First-principles data

Compound	Space group	System	Functional	Remark	Surface energy per unit area [J/m2]	measured
LiAsSe₂	Cc	(010)-oriented surface, thickness t = 10.8 Å	r²SCAN+D3(BJ)	doubtful: it includes the strain energy of another functional's geometry	0.27	-
Pb₃CdS₄	R3̄m	(112̄0)-oriented surface, thickness t = 10.4 Å	PET-OMat-S (machine-learned potential)	-	0.32	-
Hf2NbN3	Immm	(001) surface, 19.0 Å film	rVV10	doubtful: it includes the strain energy of another functional's geometry	2.88	-
Pb₂SnSe₃	I4/mmm	(100)-oriented surface, thickness t = 8.6 Å	DFT-PBEsol	-	0.30	-
Ba₂OS	P3m1	(112̄0)-oriented surface, thickness t = 9.2 Å	revTPSS	doubtful: it includes the strain energy of another functional's geometry	0.17	-
AuAgIn	R3m	(112̄0)-oriented surface, thickness t = 6.2 Å	DFT (LDA)	-	1.01	-
awaruite (Ni₃Fe)	-	(111)-oriented surface, thickness t = 4.0 Å	PET-OMat-S (machine-learned potential)	-	2.05	-
ordered PtGe₀.₅Si₀.₅	Pmn2₁	(100)-oriented surface, thickness t = 7.3 Å	DFT (LDA)	doubtful: it includes the strain energy of another functional's geometry	1.77	-
hawleyite (CdS)	-	(110)-oriented surface, thickness t = 18.8 Å	SCAN	doubtful: it includes the strain energy of another functional's geometry	0.47	-
SnPbSTe	Cm	(010)-oriented surface, thickness t = 8.8 Å	DFT-r2SCAN	doubtful: it includes the strain energy of another functional's geometry	0.21	-
Be3Cu	C2/m	(001) surface, 6.4 Å film	DFT-PBEsol	doubtful: it includes the strain energy of another functional's geometry	2.33	-
GaBAs2	R3m	(11-20) surface, 11.2 Å film	DFT-PBE	-	0.37	-
PtPd2	I4/mmm	(001) surface, 5.9 Å film	MACE-MPA-0 (machine-learned potential)	-	1.61	-
In₂GaAsSb₂	Imm2	(010)-oriented surface, thickness t = 20.2 Å	DFT-r2SCAN	doubtful: it includes the strain energy of another functional's geometry	0.48	-
dhcp Al	P6₃/mmc	(0001)-oriented surface, thickness t = 4.7 Å	WC	doubtful: it includes the strain energy of another functional's geometry	0.89	Al (Fm-3m): mean surface energy 1.14 J/m² (at 23-32% of melting temperature, possibly oxidized surface, void annealing)
VSiC₂	R3m	(112̄0)-oriented surface, thickness t = 9.2 Å	PET-OMat-S (machine-learned potential)	-	2.10	-